Calculated properties

Compound; Space group; System; Functional; Result; expt.
Ti8N5 (titanium nitride); Pmm2, no. 25; without spin polarization; r2SCAN; "density 4.99 g/cm³; cohesive energy 6.33 eV/atom; states at Fermi level 0.517 per eV per atom"; -
Sr23ThHfTe7O48; P-1, no. 2; -; r2SCANh; "density 5.70 g/cm³; energy above competing phases 49 meV/atom"; -
NiMo4S8 (nickel molybdenum sulfide); P63mc, no. 186; -; r2SCAN; "density 5.14 g/cm³; energy above competing phases 31 meV/atom; cohesive energy 4.78 eV/atom"; -
Cd2BeTe3 (cadmium beryllium telluride); P21/c, no. 14; -; r2SCAN+rVV10; "density 5.53 g/cm³; energy above competing phases 53 meV/atom; cohesive energy 2.79 eV/atom"; -
Sc6Nb2C7; C2; -; r2SCAN; "density 4.63 g/cm³; energy above competing phases 185 meV/atom; cohesive energy 6.53 eV/atom; states at Fermi level 0.40 per eV per atom"; -
KNaCaY2ZrSb2SeCl2; P4/nmm, no. 129; -; LDA; "density 4.54 g/cm³; energy above competing phases 62 meV/atom; states at Fermi level 0.38 per eV per atom"; -
CsTb7Ni4Cu12Si14Sb2; P4/mmm, no. 123; -; r2SCAN; "density 7.11 g/cm³; energy above competing phases 14 meV/atom; states at Fermi level 0.27 per eV per atom"; -
GdSn22SbO48; Cmm2, no. 35; -; r2SCAN; "density 6.91 g/cm³; energy above competing phases 18 meV/atom; cohesive energy 4.89 eV/atom"; -
SrLa2O4 (strontium lanthanum oxide); R-3m, no. 166; -; r2SCAN+rVV10; "density 6.12 g/cm³; energy above competing phases 24 meV/atom; cohesive energy 6.63 eV/atom"; -
Sc5Ir4Si10 (scandium iridium silicide); P4/mbm, no. 127; -; r2SCAN; "density 6.80 g/cm³; energy above competing phases -10 meV/atom; cohesive energy 5.91 eV/atom; states at Fermi level 0.37 per eV per atom"; -
2H-WTe2; P63/mmc, no. 194; -; r2SCAN+rVV10; "density 9.42 g/cm³; energy above competing phases 32 meV/atom; cohesive energy 4.52 eV/atom"; WTe2 (orthorhombic, Pmn21): density 9.43 g/cm³ (298 K)
Ni9Si2As; P-3m1, no. 164; -; r2SCAN; "density 8.57 g/cm³; energy above competing phases 25 meV/atom; cohesive energy 4.84 eV/atom; states at Fermi level 0.33 per eV per atom"; -
Ba3V6O17(O2); P1, no. 1; -; r2SCAN; "density 3.94 g/cm³; energy above competing phases 39 meV/atom; cohesive energy 5.85 eV/atom"; -
LaBiO4 (lanthanum bismuth oxide); C2/c, no. 15; -; r2SCAN; "density 7.67 g/cm³; energy above competing phases 18 meV/atom; cohesive energy 5.09 eV/atom"; -
ordered BeGeAs1.5P0.5; C2, no. 5; -; r2SCAN; "density 4.54 g/cm³; energy above competing phases 3 meV/atom; cohesive energy 3.68 eV/atom"; -
La2O2(CN2); Cmce, no. 64; -; r2SCAN; "density 5.61 g/cm³; energy above competing phases -65 meV/atom; cohesive energy 6.72 eV/atom"; -
Zr2S (zirconium sulfide); Pnnm, no. 58; -; r2SCAN+rVV10; "density 6.41 g/cm³; energy above competing phases -11 meV/atom; cohesive energy 6.30 eV/atom; states at Fermi level 0.55 per eV per atom"; -
Bi2Sn2S5 (bismuth tin sulfide); Pnma, no. 62; -; r2SCAN; "density 5.78 g/cm³; energy above competing phases 31 meV/atom; cohesive energy 3.30 eV/atom"; -
B4 MgS; -; -; r2SCAN; "density 2.06 g/cm³; energy above competing phases 23 meV/atom; cohesive energy 3.99 eV/atom"; MgS (Fm-3m): density 2.66 g/cm³ (calculated from X-ray cell), cohesive energy 185 kcal/mol, or 4.01 eV per atom (298 K)
CsCuSnSe3 (cesium copper tin selenide); C2/c, no. 15; -; r2SCAN+rVV10; "density 5.09 g/cm³; energy above competing phases -3 meV/atom; cohesive energy 3.48 eV/atom"; -
Li5Mn6O16 (lithium manganese oxide); R32, no. 155; -; r2SCAN; "density 3.89 g/cm³; energy above competing phases 113 meV/atom; cohesive energy 4.63 eV/atom; states at Fermi level 0.33 per eV per atom"; -
Ta7Nb2Ga4C6 (tantalum niobium gallium carbide); P2/m, no. 10; -; PBEsol; "density 11.81 g/cm³; energy above competing phases 10 meV/atom; states at Fermi level 0.21 per eV per atom"; -
Ca3Al2As2P2; C2/c, no. 15; -; r2SCAN; "density 3.08 g/cm³; energy above competing phases -17 meV/atom; cohesive energy 4.08 eV/atom"; -
Rb2SrF4 (rubidium strontium fluoride); Pbam, no. 55; -; r2SCAN+rVV10; "density 3.86 g/cm³; energy above competing phases 42 meV/atom; cohesive energy 4.48 eV/atom"; -